Task: estimate the ωB97M-V//ωB97X-D3(BJ) result for CrCl₃⁺ formation from gas-phase CrCl₄ (e⁻ + CrCl₄ → CrCl₃⁺ + Cl + 2e⁻) (remark: not checked against measurements).
Answer: thermochemical threshold energy at 0 K 12.72 eV

Task: estimate the ωB97X-D3(BJ) result for gaseous SiCl3(NMe2)⁻ (doublet, anion of: trichloro(dimethylamino)silane).
Answer: highest Hirshfeld spin population on one Cl atom 0.20 and Hirshfeld spin population on the dimethylamido ligand 0.05

Task: estimate the rev-vdW-DF2 result for N₂ adsorbed on the Si-terminated C54 TiSi₂(111) surface.
Answer: zero-point energy change on adsorption 0.06 eV, net Bader charge on the adsorbate -0.28 e, work function change on adsorption (one adsorbate per 1.36 nm²) 0.05 eV and highest harmonic wavenumber of the adsorbate 2128 cm-1

Task: estimate the r2SCAN with HSE06 band edges result for an interstitial copper atom (Cuᵢ) in zircon (ZrSiO₄) (remark: a lower state may be missing; the carriers may be the host's own; such peaks were too low in GaN).
Answer: emission peak if radiative (electron capture at charge +2) 3.08 eV

Task: estimate the HSE06 on r2SCAN geometries result for an In atom (with a share of the trapped electrons; neighbours O at 2.08, 2.12 and 2.22 Å; nearest metal In at 2.79 Å; 1.71 Å from the defect) at an O vacancy (charge 0; the missing O was bonded to 3 In and 1 Ga; nearest metals In at 1.7 Å, In at 2.0 Å, Ga at 2.2 Å, In at 2.7 Å and Ga at 3.3 Å) in amorphous In-Ga mixed oxide with a molar In-to-Ga ratio of 2:1 (remark: such values missed their lab check, which had only other elements; a learned potential made the glass; includes a lasting rearrangement of the glass; the sign means little, as η is near 1).
Answer: quadrupole coupling C_Q of ¹¹⁵In 313 MHz and field-gradient asymmetry η 0.87

Task: estimate the harmonic transition-state theory on optB88-vdW//rev-vdW-DF2 result for Ti(CH₃CH(CH₂)CH₃)Br₃* + H* → TiBr₃* + CH₃CH(CH₃)CH₃* on the Al-terminated Al₃Ti(110) surface (remark: the same calculation in rev-vdW-DF2 missed its lab check on barriers; the program warned about an electronic state).
Answer: log10 of the backward rate constant in s⁻¹ (300 °C, per site at unit coverages) 1.4

Q: What does optB88-vdW//rev-vdW-DF2 give for the reaction SiF3CH3* → SiF2CH3* + F* on Si-terminated NbSi2(10-12) (remark: not checked against measurements)?
A: The reaction energy (each species adsorbed separately) is -0.03 eV.

Q: What does a collision-limit estimate on ωB97M(2)//PBE0-D3(BJ) give for the gas-phase reaction [ZnCl(OiPr)]2 → 2 ZnCl(OiPr) (remark: not checked against measurements)?
A: The log10 of an upper bound on the high-pressure rate constant in s⁻¹ (200 °C) is -2.4, the log10 of an upper bound on the high-pressure rate constant in s⁻¹ (300 °C) is 1.4 and the log10 of an upper bound on the high-pressure rate constant in s⁻¹ (400 °C) is 4.0.

Q: What does r2SCAN-D4/SMD//B3LYP-D4 give for HF attack on a Ge(SiH₃)₂(OH)-SiH₃ cluster representing SiGe with Ge–Si bond rupture in aqueous medium (direct mechanism with no adduct intermediate, 3 additional explicit waters, etchant concentration 1 mol/L) (remark: this method missed its lab check; the change with temperature is unreliable; ωB97M-V's barriers for Ge and SiGe are far above those from measured etch rates)?
A: The log10 of the Eyring rate per bond in s⁻¹ (80 °C, 1 mol/L of etchant) is -10.8.

Task: estimate the r2SCAN+rVV10//rev-vdW-DF2 result for CH₂CHC(ads) → CHCHC(ads) + H(ads) on Al-terminated RuAl(100) (remark: not checked against measurements).
Answer: reaction energy (each species adsorbed separately) 0.62 eV

Q: What does PBEsol give for wurtzite Al₀.₇₅Sc₀.₂₅N with substitutional Si (2.08% of cations) and substitutional C (2.08% of anions) (zero external stress, random alloy modelled by one Al₃₅Sc₁₂SiCN₄₇ SQS)?
A: The static permittivity perpendicular to c (at fixed strain) is 9.70 and the static permittivity along c (at fixed strain) is 13.09.

Task: estimate the LAK on r2SCAN geometries result for an O atom (bonded to 1 In and 2 Ga; 2.70 Å from the defect) at interstitial H (charge -1; as a hydroxyl; nearest metals Ga at 2.3 Å, In at 2.6 Å, In at 2.7 Å, Ga at 2.7 Å and In at 2.9 Å) in amorphous 2:2:1 indium-gallium-zinc oxide (remark: such values missed their lab check; a learned potential made the glass; the structure isn't a minimum in HSE06; metals trap two of the electrons, and in HSE06 such forms are almost never as stable as charge +1).
Answer: quadrupole coupling C_Q of ¹⁷O 4.78 MHz

Task: estimate the r²SCAN result for interstitial manganese (Mnᵢ) diffusion in tetragonal GeO₂ (path: the lowest for long-range travel along one line, charge +3) (remark: the supercell may bias an open shell's anisotropy; not checked against measurements).
Answer: lowest principal value of the saddle's elastic dipole less the ground state's orientation average (positive if it expands the crystal) -2.1 eV, middle principal value of the saddle's elastic dipole less the ground state's orientation average (positive if it expands the crystal) 2.7 eV and highest principal value of the saddle's elastic dipole less the ground state's orientation average (positive if it expands the crystal) 2.7 eV

Task: estimate the r2SCAN+rVV10 result for the band of the bend of OH bonded to three Zn (the higher in wavenumber of 2 such; 9 modes per cell) on hydroxylated wurtzite ZnO(0001) slab carrying 5.6 bridging OH groups per square nanometer (in-plane cell area of 1.1 nm²) (remark: such values missed their lab check in r2SCAN+rVV10; the slab has an unscreened polarization field).
Answer: harmonic wavenumber of the band's lowest mode 545 cm-1 and harmonic wavenumber of the band's highest mode 596 cm-1

Q: What does r²SCAN give for an interstitial iron atom (Feᵢ) in diamond-cubic Ge (space group Fd3̄m) (remark: a lower state may be missing)?
A: The unpaired electrons (charge +1) is 3, the unpaired electrons (charge 0) is 2, the local moment on the Fe atom (charge +1, in its PAW sphere) is 2.70 μB and the local moment on the Fe atom (charge 0, in its PAW sphere) is 2.22 μB.

Task: estimate the PBEsol result for the asymmetric Σ11 CSL [11̄0] tilt boundary joining the (441) and (2̄2̄5) planes of two fcc rhodium grains (remark: the same calculation in r2SCAN missed its lab check; a lower structure may exist; may depend on the cell's size).
Answer: grain boundary energy 1.301 J/m²

Task: estimate the r²SCAN result for an O atom (bonded to 3 In at 2.05 to 2.07 Å) in amorphous In-Ga-Zn oxide (In:Ga:Zn = 10:1:1) (defect-free, quenched sample 3) (remark: such values missed their lab check; a learned potential made the glass).
Answer: quadrupole coupling C_Q of ¹⁷O 5.68 MHz and field-gradient asymmetry η 0.41

Q: What does B3LYP-D4/C-PCM give for aqueous SiH(SiH3)(OH)-SiH3 (before any attack on the bond shown by the dash)?
A: The Si-Si distance (bond to the leaving group) is 2.355 Å.

Q: What does rev-vdW-DF2 on r2SCAN+rVV10 geometries give for Mg single atom + V_Se(top) in free-standing 1T-HfSe₂ monolayer (remark: the same calculation in r2SCAN+rVV10 missed its lab check)?
A: The binding energy (at its deepest site, against the free atom, positive if bound) is 1.38 eV and the energy relative to an adatom on the pristine sheet (at its deepest site) is -0.29 eV.

Task: estimate the scalar-relativistic MP2 result for an isolated pair of neutral Ne and Ca atoms (lowest electronic state found, relative to the separate atoms) (remark: not checked against measurements).
Answer: interaction energy (2.6 Å apart) 0.291 eV, interaction energy (2.8 Å apart) 0.208 eV, interaction energy (3 Å apart) 0.146 eV, interaction energy (3.25 Å apart) 0.089 eV and interaction energy (3.5 Å apart) 0.051 eV

Task: estimate the RPBE//rev-vdW-DF2 result for NH3 adsorbed on Ru(0001) precovered with 9.8 CH per nm² (1.02 nm² cell) (remark: the same calculation in rev-vdW-DF2 missed its lab check on clean surfaces).
Answer: adsorption energy (negative if bound) -0.39 eV and change in adsorption energy from the clean surface (positive if weaker) 0.25 eV

Q: What does r²SCAN give for diffusion of the Sc self-interstitial along the coincidence interface of Al3Sc(111) with N-terminated TiN(111) (1:4 heterointerface supercell, azimuthal angle 0°, misfit strain of -3.4% and -3.4% accommodated in TiN) (remark: this method missed its lab check; an idealized interface; the defect's lowest form includes an antisite, and might come apart)?
A: The segregation energy from the same defect in bulk Al3Sc (negative if bound) is -2.06 eV.

Task: estimate the RPBE-D3//r2SCAN+rVV10 result for acetylacetone (enol) adsorbed on fluorinated rutile TiO2(110), with 5.2 terminal F and 5.2 bridging F per nm² (coverage 0.87 × 10¹⁴ cm⁻², molecular state) (remark: not checked against measurements; the gap nearly closes, so it's sensitive to the cell and method; depends on the slab's thickness; the surface is metastable, as it has a lower form).
Answer: adsorption energy (negative if bound) -0.54 eV

Q: What does HSE06 give for a boron-vacancy complex (V(Si)–B(Si)) in c-Si (M_tot = 0 μ_B at q = +1, M_tot = 1 μ_B at q = 0) (remark: such barriers missed their lab check, and real ones can be far lower)?
A: The Marcus capture barrier (electron capture at charge +1) is 0.63 eV, the classical capture barrier from the configuration-coordinate curves (hole capture at charge 0) is 0.02 eV and the Marcus capture barrier (hole capture at charge 0) is 0.00 eV.

Task: estimate the ωB97M-V/SMD//B3LYP-D4 with 12 explicit outer waters result for [CrF₃(H₂O)₂]⁻ dissolved in water (square pyramidal, quintet).
Answer: total intrinsic atomic orbital charge on the outer waters -0.27 e

Q: What does HSE06 give for a defect pair of silicon incorporated on the hafnium sublattice and magnesium incorporated on the hafnium sublattice (Si(Hf)–Mg(Hf)) in o-HfO₂ (space group Pca2₁) (charge-state-specific ground-state geometry) (remark: not checked against measurements)?
A: The relaxation volume (charge -3, Fermi level at the valence band top) is 6.9 Å³ and the relaxation volume (charge -3, Fermi level at the conduction band bottom) is 2.7 Å³.

Task: estimate the HSE06 ΔSCF on r2SCAN geometries result for an O atom (of a hydroxyl; neighbours In at 2.18 Å (which has 5 O), In at 2.20 Å (6 O); H at 0.970 Å; 0.97 Å from the defect) at interstitial H (charge +1; as a hydroxyl; nearest metals In at 2.6 Å, In at 2.6 Å, Ga at 2.8 Å, Zn at 3.4 Å and In at 3.5 Å) in low-density amorphous structure of InGaZnO₄ at 4.75 grams per cubic centimetre (remark: a learned potential made the glass; without the cell's charged background, about 0.2 eV higher per unit of positive charge).
Answer: core-level O 1s binding-energy shift (relative to its element's mean in the defect-free film) 1.50 eV

Task: estimate the r2SCAN+rVV10 result for a parallel bilayer of H-MoTe2 with its upper layer shifted 1/6 of the cell's long diagonal from AbA AbA stacking (sites lettered from the bottom, anions in capitals, AbA BcB is at 1/3) (remark: not checked against measurements).
Answer: energy relative to AbA BcB stacking 52.80 meV per unit cell, interlayer spacing between the facing atomic planes 3.982 Å and electrostatic potential step (vacuum above minus below) -8.5 mV

Q: What does B2GP-PLYP-D3(BJ)//ωB97X-D3(BJ) give for the Cl-loss channel forming BeCl⁻ in DEA to gaseous BeCl₂ (remark: not checked against measurements)?
A: The thermochemical threshold energy at 0 K is 4.40 eV.

Q: What does HSE06 on r2SCAN+rVV10 geometries give for polar orthorhombic ZrO₂ (space group Pca2_1) with 3.12% of the cations replaced by La and 3.12% by Ta (fully relaxed at zero stress, one Zr₃₀LaTaO₆₄ special quasirandom structure, uniform switching path that exchanges the polar and spacer layers) (remark: the band's highest image may be no saddle; another path to the same state is lower)?
A: The calculated band gap (at the transition state) is 5.8 eV.

Q: What does scalar-relativistic Hartree-Fock give for an isolated pair of neutral Mo and I atoms (lowest electronic state found, spin-unrestricted) (remark: unlike r2SCAN's)?
A: The net number of unpaired spins (0.4 Å apart) is 3, the net number of unpaired spins (1.3 Å apart) is 5, the net number of unpaired spins (1.4 Å apart) is 5 and the net number of unpaired spins (1.5 Å apart) is 5.

Q: What does r²SCAN give for an O atom (bonded to 3 In and 1 Zn; to 3 In without the defect; 3.58 Å from the defect) at an O vacancy holding two H (charge 0; as two H on metals; the missing O was bonded to 3 In and 1 Zn; nearest metals In at 2.0 Å, In at 2.5 Å, Zn at 2.5 Å, In at 2.7 Å and In at 2.8 Å) in amorphous 5:1:3 indium-gallium-zinc oxide (remark: such values missed their lab check; a learned potential made the glass; includes a lasting rearrangement of the glass; the sign means little, as η is near 1)?
A: The quadrupole coupling C_Q of ¹⁷O is 3.71 MHz and the field-gradient asymmetry η is 0.93.